Q: What does GGA-PBE give for β-lithium aluminide in No. 227?
A: The lattice constant a is 6.366 Å, the density is 1.746 g/cm³ and the mean distance to the nearest neighbour is 2.757 Å.
Measurements on LiAl (Fd-3m) find a = 6.376 Å (NaTl type, 300 K) and a density of 1.725 g/cm³ (δ, cubic).

Q: What does GGA-PBE give for cubic Rb2SiF6 in Fm-3m?
A: The lattice constant a is 8.638 Å, the density is 3.225 g/cm³, the mean distance to the nearest neighbour is 2.023 Å, the shortest distance from Rb to its first shell of neighbours is 3.086 Å and the longest distance from Rb to its first shell of neighbours is 3.086 Å.
When it is measured, a = 8.47 Å (J1_1 (K2PtCl6 type), diffraction) and the density is 3.3383 g/cm³ (293 K).